Simulation summary

| compound | case | functional | remark | result |
|---|---|---|---|---|
| self-trapped holes (a peroxide at charge +2) in amorphous InGaZnO4 of low density (4.75 g/cm³) | on atoms within a few Å of an O site at the top of the valence band, originally bonded to Zn at 1.85 Å, Zn at 1.91 Å, In at 2.08 Å, Fermi level at the conduction band minimum, against the perfect film | DD-PBE0 | a learned potential made the glass; not checked against measurements, and a related check on crystals missed; one site in one model; includes a lasting rearrangement of the glass | ΔEf (charge +2) 5.42 eV |
| CN adsorbed on Ru(10-11) | - | r²SCAN+rVV10//rev-vdW-DF2 | the same calculation in rev-vdW-DF2 missed its lab check | formation energy relative to CH4(g), NH3(g) and H2(g) 1.23 eV |
| CH3CH(CH3)NCHCHNC(CH3)CH3 adsorbed on CoAl(110) exposing both Al and Co atoms | - | rev-vdW-DF2 | this method missed its lab check | formation energy relative to CH4(g), NH3(g) and H2(g) 5.63 eV |
| NH2 adsorbed on Mo(110) precovered with 1.1 C6H6 per nm² | 1.75 nm² cell | r²SCAN+rVV10//rev-vdW-DF2 | the same calculation in rev-vdW-DF2 missed its lab check on clean surfaces | formation energy relative to NH3(g) and H2(g) -1.23 eV |